DFT results

| formula | space group | method | average bond length from W to its 6 closest atoms [Å] |
|---|---|---|---|
| WGe3O8 | Immm | PBEsol | 1.970 |
| WF3 | C2/m, monoclinic | r²SCAN+rVV10 | 2.054 |